monoclinic Y4PdPS2 in #10 was studied in DFT-r2SCAN, where its reflectance (450 nm) equals 34 %, its reflectance (550 nm) equals 35 %, its reflectance (633 nm) equals 28 % and its reflectance (650 nm) equals 26 %.
rhombohedral Ca3LaZn8 in #160 was studied in DFT-r2SCAN, where its energy of formation equals -0.3 eV per atom.
tetragonal RbPrSe4 in #125 was studied in DFT-HSE06 (remark: 4f levels left out), where its calculated band gap equals 1.4 eV.
Within DFT-r2SCAN, tetragonal La4MgGa3 in #123 is found to have an energy of formation of -0.5 eV per atom.
Within r²SCAN+rVV10 shifted to the HSE06 gap, BrF3 in Cmc21 is found to have a refractive index at long wavelengths of 1.75, an electronic permittivity of 3.07, a refractive index at 589 nm of 1.79, a birefringence at long wavelengths of 0.508, a birefringence at 589 nm of 0.547 and a Abbe number of 31.
rhombohedral CsRb(BH4)2 in #166 was studied in DFT-HSE06, where its calculated band gap equals 6.9 eV.
Within DFT-r2SCAN, monoclinic ScW2Mo8 in #12 is found to have an energy of formation of 0.0 eV per atom.
orthorhombic Mg3Zn9Al2 in #71 was studied in DFT-r2SCAN, where its unscreened plasma energy of free electrons equals 6.70 eV, its least unscreened plasma energy over polarisations equals 6.38 eV, its lowest plasmon equals 12.54 eV, its plasmonic quality −ε1/ε2 at 633 nm equals 0.48, its sunlight absorbed by an opaque piece equals 22 % and its daylight through a 10 nm film equals 10 %.
Within DFT-r2SCAN, Ca2PdSn8 in P4/mmm is found to have an electrons per atom (filled shells, Pd 4d) of 9.3, a band centre from the Fermi level (filled shells, Pd 4d) of -3.82 eV, an electrons per atom (filled shells, Sn 5s) of 1.6, a band centre from the Fermi level (filled shells, Sn 5s) of -7.01 eV, an electrons per atom (filled shells, Sn 5p) of 2.6 and a band centre from the Fermi level (filled shells, Sn 5p) of -3.13 eV.
monoclinic Rb3DySc2Te6 in #12 was studied in r²SCAN+rVV10, where its electrons per atom (filled shells, Te 5p) equals 4.9 and its band centre from the valence band top (filled shells, Te 5p) equals -1.93 eV.
Within DFT-HSE06, bilayer manganite Sr2LaMn2O7 is found to have a calculated band gap of 0.0 eV.
tetragonal TaVSn in #107 was studied in DFT-r2SCAN, where its quadrupole coupling size (V) equals 1.22 MHz, its highest NQR line (V) equals 0.260 MHz, its field gradient Vzz (Sn) equals -8.76 ×10²¹ V/m² and its field gradient's asymmetry (Sn) equals 0.00.
tetragonal ScZr3Pd4 in #139 was studied in DFT-r2SCAN, where its plasma frequency equals 4.99 eV, its rms Fermi velocity equals 4.62 ×10⁵ m/s, its resistivity times mean free path equals 9.66 ×10⁻¹⁶ Ω m², its lowest plasma frequency equals 4.22 eV, its highest plasma frequency equals 5.33 eV and its resistivity times mean free path along best axis equals 8.40 ×10⁻¹⁶ Ω m².
monoclinic Mg2MnSbO6 in #11 was studied in r²SCAN+U, where its mean electron mass equals 2.00 electron masses.
Within DFT-r2SCAN, trigonal TiV8W3 in #156 is found to have a bulk modulus of 225 GPa.
VMn5Ru6 in Cmmm was studied in DFT-r2SCAN, where its elastic constant (C44) equals 148 GPa, its elastic constant (C55) equals 148 GPa and its elastic constant (C66) equals 76.3 GPa.
tetragonal Fr3LaCl6 in #84 was studied in r²SCAN+rVV10, where its mean Bader charge (Fr) equals 0.88 e, its mean Bader charge (La) equals 2.09 e and its mean Bader charge (Cl) equals -0.79 e.
triclinic C8H12NNaO10 in #2 was studied in r²SCAN+rVV10, where its hole mass (at 3° from a) equals 7.0 m_e.
orthorhombic Ca2Ag3Al5 in #72 was studied in DFT-r2SCAN, where its volume equals 21 Å³ per atom.
cubic tin(IV) selenite in #205 was studied in DFT-r2SCAN, where its mean Bader charge (Sn) equals 2.66 e, its mean Bader charge (Se) equals 2.13 e and its mean Bader charge (O) equals -1.15 e.
Sr2ZnSbO6 in P21/c was studied in DFT-r2SCAN, where its quadrupole coupling size (Zn) equals 0.496 MHz, its highest NQR line (Zn) equals 0.133 MHz, its field gradient Vzz (Sb) equals 1.14 ×10²¹ V/m², its field gradient's asymmetry (Sb) equals 0.44, its quadrupole coupling size (Sb) equals 14.9 MHz and its highest NQR line (Sb) equals 4.33 MHz.
tetragonal YMg11 in #141 was studied in DFT-r2SCAN, where its permittivity at 633 nm (ε1) equals -26 and its permittivity at 633 nm (ε2) equals 20.
Within DFT-r2SCAN, tetragonal MgAu2Zn in #123 is found to have a reflectance (450 nm) of 84 %, a reflectance (550 nm) of 80 %, a reflectance (633 nm) of 77 % and a reflectance (650 nm) of 78 %.
hexagonal MnRhGe in #194 was studied in DFT-r2SCAN, where its magnetisation equals 1.08 T and its spin polarisation at Fermi level equals 9 %.
rhombohedral LiMg2ReH6 in #166 was studied in DFT-r2SCAN, where its electron mass (in the ab plane) equals 1.6 m_e and its electron mass (along c) equals 5.8 m_e.
La2Sc2CBi2 in I4/mmm was studied in r²SCAN+rVV10, where its volume equals 25 Å³ per atom.
rhombohedral BaSrPtZn in #160 was studied in r²SCAN+rVV10, where its states at Fermi level with spin-orbit coupling equals 0.51 per eV per atom.
Within r²SCAN+rVV10, orthorhombic Rb4BiH in #63 is found to have an electrons per atom (filled shells, Rb 4p) of 6.0, a band centre from the valence band top (filled shells, Rb 4p) of -12.51 eV, an electrons per atom (filled shells, Bi 6s) of 1.8, a band centre from the valence band top (filled shells, Bi 6s) of -9.04 eV, an electrons per atom (filled shells, Bi 6p) of 4.7 and a band centre from the valence band top (filled shells, Bi 6p) of -0.47 eV.
triclinic NiRhF4 in #2 was studied in r²SCAN+U, where its elastic constant (C44) equals 47.0 GPa, its elastic constant (C55) equals 70.0 GPa, its elastic constant (C66) equals 53.9 GPa, its elastic constant (C14) equals -6.2 GPa, its elastic constant (C15) equals -3.6 GPa and its elastic constant (C16) equals 6.8 GPa.
Within DFT-r2SCAN, orthorhombic Ag2HgSeBr2 in #36 is found to have a r2SCAN gap without the coupling of 1.40 eV.
orthorhombic Ba2AlSbTe5 in #36 was studied in r²SCAN+rVV10 shifted to the HSE06 gap, where its refractive index at 589 nm (along a) equals 4.40, its refractive index at 589 nm (along b) equals 3.70 and its refractive index at 589 nm (along c) equals 3.93.
Within DFT-r2SCAN, rhombohedral Ti8CN4 in #166 is found to have an absorption of a small sphere in water (400 to 700 nm) of 16 μm²/μm³ and an absorption of a small sphere in water (700 to 1350 nm) of 5.3 μm²/μm³.